According to HSE06@PBE, Na2HgI4 (I-4) (-2% biaxial strain in the (001) plane) has a computed bandgap energy of 3.19 eV.
At the PBEsol level, Mg<sub>2</sub>ZnO<sub>3</sub> (magnesium zinc oxide) (Immm, #71) (-0.8% biaxial strain in the (010) plane) shows a computed bandgap energy of 2.89 eV.
According to HSE06, Si<sub>4</sub>C<sub>3</sub>Ge (P6<sub>3</sub>mc, #186) (-4.5% uniaxial strain along [0001], other dimensions held) has a computed bandgap energy of 0.34 eV.
According to PW91, the Ti-Ta-W-Mo compound TiTaWMo (Cmm2, #35) (+0.8% biaxial strain in the (010) plane) has a computed bandgap energy of 0.00 eV.